First-principles data

tetragonal YNiHgSi2 (I-4m2) by mBEEF => formation energy -0.40 eV per atom
rhombohedral SrCaAsCl (R3m) by r2SCAN => formation energy -1.93 eV per atom
Tl2GeS (I-42d) by PET-MAD-S 1.6 (machine-learned potential) => formation energy 0.03 eV per atom
Nb2W3C2N3 (P3m1) by HSE06 => formation energy -0.54 eV per atom
monoclinic Sn2Te5 (C2/m) by r2SCAN => formation energy -0.10 eV per atom
rhombohedral Ag3SbTe3 (R3c) by PBEsol => formation energy 0.00 eV per atom
trigonal SrMgCdH6 (P312) by SCAN+rVV10 => formation energy -0.21 eV per atom
monoclinic Hf2SSe3 (Pm) by LDA (remark: doubtful: it includes the strain energy of another functional's geometry) => formation energy -1.41 eV per atom
orthorhombic Sc4InAlN6 (Amm2) by TM => formation energy -1.45 eV per atom
LaBiAl2O6 (I4mm) by PBEsol => formation energy -2.77 eV per atom
tetragonal PbGeSe2 (P4/nmm) by PBEsol => formation energy -0.34 eV per atom
cubic IrCd2 (Fm-3m) by r2SCAN+rVV10 => formation energy 0.30 eV per atom
rhombohedral InGa4P3As2 (R3m) by SevenNet-0+D3(BJ) (machine-learned potential) => formation energy -0.32 eV per atom
orthorhombic CsVS3 (C2221) by PET-OMat-S (machine-learned potential) => formation energy -0.98 eV per atom
ZrRh2Cu (Fm-3m) by r2SCAN+D3(BJ) => formation energy -0.58 eV per atom
rhombohedral BaBiO3 (R3) by LDA (remark: doubtful: it includes the strain energy of another functional's geometry) => formation energy -2.11 eV per atom
kesterite-type Cu2ZnGeTe4 by HSE06 => formation energy -0.31 eV per atom
orthorhombic KTlInTaSe4 (I222) by r2SCAN+D3(BJ) => formation energy -0.86 eV per atom
monoclinic BaAs2P (C2/m) by MACE-MPA-0 (machine-learned potential) => formation energy -0.63 eV per atom
tetragonal KLi2VO4 (I-42m) by MS2 => formation energy -2.36 eV per atom
trigonal RbMgTeI (P3m1) by PET-OMAD-S (machine-learned potential) => formation energy -1.14 eV per atom
tetragonal Y3LuZn2In2 (P-4m2) by PBEsol => formation energy -0.44 eV per atom
Al4Sb3Se (Pmm2) by r2SCAN-L => formation energy -0.10 eV per atom
tetragonal In2Al3As5 (I-4m2) by LDA => formation energy -0.35 eV per atom